{"formula": "amorphous InGaZnO4", "case": "O atom (bonded to 2 Ga and 1 Zn; 3.90 Å from the defect) at interstitial H (charge +1; as a hydroxyl; nearest metals Ga at 2.4 Å, Zn at 2.5 Å, In at 2.7 Å, Ga at 2.8 Å and In at 3.1 Å)", "xc": "LAK on r2SCAN geometries", "remark": "such values missed their lab check; a learned potential made the glass", "nuclear quadrupole coupling constant C_Q of ¹⁷O [MHz]": 4.89}
{"formula": "amorphous SiO2 with 4.1 OH per nm²", "case": "reaction O-H* + Mo(MeCp)(CO)2(NO) → O-Mo(CO)2(NO)* + MeCpH (Mo(MeCp)(CO)2(NO) = dicarbonyl(methylcyclopentadienyl)(nitrosyl)molybdenum), 1.45 nm² cell, gas at 10 Pa", "xc": "transition-state theory on optB88-vdW//r2SCAN+rVV10", "remark": "not checked against measurements; one patch of a glass that a learned potential made; the slab has a lower form", "activation energy from the local Arrhenius slope for gaseous product desorption at 250 °C [eV]": 0.91, "log10 k_des (k_des in s⁻¹) for the gaseous product at 250 °C": 8.9}